DFT results

| formula | symmetry | case | theory | result |
|---|---|---|---|---|
| Pb2InTe2I | Cmcm | orbitals: I In Pb Te | r2SCAN+rVV10 | exfoliation energy 26.0 meV/Å²; relative I-s weight at the valence band edge of the isolated layer 1 %; monolayer VBM I(p) fraction 0.00 %; relative In-s weight at the valence band edge of the isolated layer 24 %; monolayer VBM In(p) fraction 4 %; relative Pb-s weight at the valence band edge of the isolated layer 3 % |
| GaAlS3 | P3c1 | - | r2SCAN+rVV10 | exfoliation energy 20.0 meV/Å² |
| Hf2Te11 | Amm2 | - | r2SCAN+D4 | exfoliation energy 11.7 meV/Å² |
| NbSiSe3 | R-3 | - | r2SCAN+rVV10 | exfoliation energy 20.1 meV/Å² |
| NiV2F12 | R-3 | - | r2SCAN+U+rVV10 | exfoliation energy 14.7 meV/Å²; exfoliation energy excluding the vdW contribution 3.5 meV/Å² |
| Bi3SbSe6 | Pmc21 | - | r2SCAN+rVV10 | exfoliation energy 25.8 meV/Å²; exfoliation energy excluding the vdW contribution 11.3 meV/Å² |
| Tl2Pb2O3 | R-3m | - | vdW-DF3-opt2 | exfoliation energy 19.4 meV/Å²; single-layer E_vac − E_VBM (E_vac − EF for a metal) 4.25 eV; net magnetic moment per unit area of a freestanding monolayer 0 μB per nm²; calculated monolayer Eg,dir − Eg 0.00 eV; calculated band gap shift of the free-standing single layer relative to the bulk 0.16 eV |
| NiPd2Te3Se3 | P31m | - | r2SCAN+rVV10 | exfoliation energy 39.4 meV/Å²; exfoliation energy excluding the vdW contribution 18.4 meV/Å² |